formula; space group; case; functional; remark; result
Mg2C(111) slab; Fm-3m; 15.7 Å film; SCAN; doubtful: it includes the strain energy of another functional's geometry; surface energy 1.00 J/m²
Ba2CN2Br2; C2/m; -; DFT-r2SCAN; -; mean distance from N to its nearest neighbour 1.236 Å
Ta2WMo8(100) slab; C2/m; 15.5 Å film; EAM (force field); -; surface energy 2.65 J/m²
Sc3P2; Pnma; As_{P} (8-fold site), 12.5% As; r2SCAN+D3(BJ)+SOC; -; density of states within about 0.4 eV of the Fermi level 0.683 states/eV per atom